{"compound": "hexagonal La2O3", "space_group": "P-3m1", "system": "Zr on La's site next to interstitial O, charge 0, spin 1/2, about Cs symmetry, nucleus: La with 7 O at 2.37 to 2.71 Å, 2.55 Å from the atom with the most spin, mean of 2 alike", "method": "PBEsol on HSE06 geometries", "remark": "this charge is never the stable one; the isotropic part lacks core polarization", "isotropic HFCC for lanthanum-139 [MHz]": -10.7, "anisotropic HF constant b of ¹³⁹La (defined by A∥ = a + 2b) [MHz]": 1.08}